First-principles data

| crystal | system | method | remark | result |
|---|---|---|---|---|
| gas-phase formation of MoH4 and SiH3Cl from MoH3Cl and SiH4 via ligand exchange | - | ωB97M-V//ωB97X-D3(BJ) | not checked against measurements; the saddle lies below the separated products | enthalpic barrier at 298 K from infinitely separated reactants along the triplet reaction path 66.9 kJ/mol |
| gas-phase ligand exchange Ni(tmeda)Cl2 + SiH2I2 → Ni(tmeda)ClI + SiH2ClI | tmeda: tetramethylethylenediamine | ωB97M-V//ωB97X-D3(BJ) | not checked against measurements | enthalpic barrier at 298 K from infinitely separated reactants along the triplet reaction path 32.1 kJ/mol |
| gas-phase abstraction MoH2(EtCp)2 + H → MoH2(cyclo[C(CH2CH2)CHCHCHCH])(EtCp) + H2 | - | r2SCAN-D4//ωB97X-D3(BJ) | the same calculation in ωB97M-V missed its lab check on activation energies | activation enthalpy at 298 K relative to the separated reactants on the doublet surface 7.0 kJ/mol |
| gas-phase formation of MoOCl2F2 and HCl from MoOCl3F and HF by protonolysis | - | CCSD(T)//ωB97X-D3(BJ) | the same calculation in ωB97M-V missed its lab check on activation energies; its basis overbinds saddles with such heavy atoms, so the barrier is probably too low | activation enthalpy ΔH‡ at 298 K for the singlet pathway from isolated reactants 26.7 kJ/mol |
| gas-phase formation of Sn(C2H5)(CH3)3 and Zn(C2H5)(CH3) from Sn(CH3)4 and Zn(C2H5)2 via ligand exchange | - | ωB97M-V//ωB97X-D3(BJ) | not checked against measurements | activation enthalpy ΔH‡ at 298 K for the singlet pathway from isolated reactants 127.8 kJ/mol |
| ScBr2 + GeH3Br abstraction channel of the gas-phase ScBr3 + GeH3 reaction | - | PW6B95-D3(BJ)//ωB97X-D3(BJ) | the same calculation in ωB97M-V missed its lab check on activation energies; the saddle lies below the separated products; a lower saddle may exist | activation enthalpy at 298 K relative to the separated reactants on the doublet surface -6.6 kJ/mol |
| the gas-phase abstraction Mo((CH3)3CN)2Cl2 + H → Mo((CH3)3CN)2Cl + HCl | - | PBE0-D3(BJ)//ωB97X-D3(BJ) | the same calculation in ωB97M-V missed its lab check on activation energies; the saddle lies below the separated products | activation enthalpy at 298 K relative to the separated reactants on the doublet surface -17.0 kJ/mol |
| gas-phase formation of W(PH2)F5 and HF from WF6 and PH3 by protonolysis | - | CCSD(T)//ωB97X-D3(BJ) | the same calculation in ωB97M-V missed its lab check on activation energies; its basis overbinds saddles with such heavy atoms, so the barrier is probably too low | activation enthalpy ΔH‡ at 298 K for the singlet pathway from isolated reactants 169.5 kJ/mol |
| the gas-phase protolysis SiHCl3 + (CH3)3CNH2 → SiHCl2NHC(CH3)3 + HCl | - | r2SCAN-D4//ωB97X-D3(BJ) | the same calculation in ωB97M-V missed its lab check on activation energies | activation enthalpy ΔH‡ at 298 K for the singlet pathway from isolated reactants 22.8 kJ/mol |
| gas-phase formation of TaH2I3 and SiH3I from TaHI4 and SiH4 via ligand exchange | - | CCSD(T)//ωB97X-D3(BJ) | not checked against measurements; its basis overbinds saddles with such heavy atoms, so the barrier is probably too low | activation enthalpy ΔH‡ at 298 K for the singlet pathway from isolated reactants 76.1 kJ/mol |
| gas-phase MoO2I2 + CH3CH(CH3)OH ⟶ MoO2(CH3CH(CH3)O)I + HI | - | r2SCAN-D4//ωB97X-D3(BJ) | the same calculation in ωB97M-V missed its lab check on activation energies | activation enthalpy ΔH‡ at 298 K for the singlet pathway from isolated reactants 18.8 kJ/mol |
| gas-phase formation of GeH4 and BH2Cl from GeH3Cl and BH3 via ligand exchange | - | ωB97M-V//ωB97X-D3(BJ) | not checked against measurements | activation enthalpy ΔH‡ at 298 K for the singlet pathway from isolated reactants 39.7 kJ/mol |
| gas-phase protolysis Pt(CH3)Cp(OH)2 + H2O → PtCp(OH)3 + CH4 | - | PW6B95-D3(BJ)//ωB97X-D3(BJ) | the same calculation in ωB97M-V missed its lab check on activation energies | activation enthalpy ΔH‡ at 298 K for the singlet pathway from isolated reactants 193.5 kJ/mol |
| gas-phase abstraction Co(EtCp)2 + OH → Co(cyclo[C(CHCH3)CHCHCHCH])(EtCp) + H2O | - | PW6B95-D3(BJ)//ωB97X-D3(BJ) | the same calculation in ωB97M-V missed its lab check on activation energies | enthalpic barrier at 298 K from infinitely separated reactants along the triplet reaction path -33.1 kJ/mol |
| gas-phase reaction MoCl5 + Si(OH)(NH2)3 → Mo(OSi(NH2)3)Cl4 + HCl | second reactant: a molecular model of a silanol on nitride; surface modeled: silicon nitride | ωB97M-V//ωB97X-D3(BJ) | not checked against measurements; another of the model's groups binds in the highest saddle, which may lie too low | activation enthalpy at 298 K relative to the separated reactants on the doublet surface -39.7 kJ/mol |
| bimolecular gas-phase abstraction step H + RuH2(PF3)4 → RuH(PF3)4 + H2 | - | ωB97M-V//ωB97X-D3(BJ) | this method missed its lab check on activation energies | activation enthalpy at 298 K relative to the separated reactants on the doublet surface 3.4 kJ/mol |